SnZnSe2, nanosheet, lattice parameters set to SnZnS2 values by HSE06@PBE (remark: doubtful) -> ionization potential 5.25 eV
MoSSe, nanosheet by PBEsol (remark: doubtful) -> ionization potential 5.34 eV
CdCl2, nanosheet by HSE06@PBE -> ionization potential 9.01 eV
InSbSeTe2, nanosheet, lattice parameters set to BiSbSeTe2 values by HSE06 -> ionization potential 5.38 eV
ordered AlSe0.5S0.5, nanosheet by HSE06@PBE (remark: doubtful) -> ionization potential 6.60 eV
MoO3, nanosheet, biaxial in-plane strain ε = +2% by PBE -> ionization potential 8.62 eV
ordered Hf0.75Zr0.25Se2, nanosheet, biaxial in-plane strain ε = +1.5% by WC -> ionization potential 5.70 eV
W3S4Se2, nanosheet, uniaxial ε = +3% along the shortest lattice translation by PBE (remark: doubtful) -> ionization potential 5.14 eV
GeBi2STe3, sheet by PBE (remark: doubtful) -> ionization potential 5.40 eV
WSeTe, nanosheet, uniaxial ε = -0.5% along the shortest lattice translation by r2SCAN -> ionization potential 4.98 eV
GeTe, sheet, +1% biaxial strain in its plane by r2SCAN -> ionization potential 4.48 eV
HfSnSe4, sheet by HSEsol -> ionization potential 6.45 eV
SnO, nanosheet by LDA (remark: doubtful: it relaxed to a cell whose proportions differ from the given one's by over 8%) -> ionization potential 5.46 eV
Ge3S2Se4, nanosheet by PBEsol (remark: doubtful) -> ionization potential 5.82 eV
Al4TeSe2S, sheet, +4% uniaxial strain in its plane, at right angles to a shortest lattice vector by r2SCAN (remark: doubtful) -> ionization potential 5.68 eV
Ge2SbScSe5, nanosheet, biaxial in-plane strain ε = +2% by r2SCAN (remark: doubtful) -> ionization potential 5.15 eV